Calculated properties

intermetallic MgIn$_{2}$Ga$_{3}$ (space group C2/c, No. 15)
functional: DFT (r2SCAN)
indium 5s occupation number per atom: 1.2
band center ε_5s − E$_{F}$ of occupied In states: -5.07 eV
indium 5p occupation number per atom: 2.0
band center ε_5p − E$_{F}$ of occupied In states: -3.72 eV
gallium 4s occupation number per atom: 1.3
band center ε_4s − E$_{F}$ of occupied Ga states: -5.51 eV